When Hf randomly substituted for Rh in Rh [Fm-3m, cubic] (12.0 per 100 lattice sites) is calculated with GGA-PBEsol, the root-mean-square displacement of the atoms from their lattice sites is 0.08 Å and the largest principal strain against the perfect crystal at equal volume (in any cell, uncertain by up to 2 points) is 0.2 %.

When Rh randomly substituted for Ni in NiSi (nickel silicide) [Pnma, orthorhombic] (12.0 per 100 lattice sites, or 24% of the Ni sites) is calculated with GGA-PBEsol (remark: a cell changed shape, which a film might not allow), the root-mean-square displacement of the atoms from their lattice sites is 0.07 Å and the largest principal strain against the perfect crystal at equal volume (in any cell, uncertain by up to 2 points) is 3.4 %.

When a random distribution of interstitial carbon in CoSi<sub>2</sub> (cobalt silicide) [Fm-3m, cubic] (5.8 per 100 lattice sites, begun on the site that a DFT search chose) is calculated with GGA-PBEsol (remark: the interstitials may not be on their most stable site), the root-mean-square displacement of the atoms from their lattice sites is 0.20 Å, the largest principal strain against the perfect crystal at equal volume (in any cell, uncertain by up to 2 points) is 1.9 %, the mean number of Si neighbors of an interstitial is 2.1 and the mean number of Co neighbors of an interstitial is 2.